crystal; space group; method; magnetic moment [μB per atom]
ScGeNbO6; Pbcn; r2SCAN meta-GGA; 0.00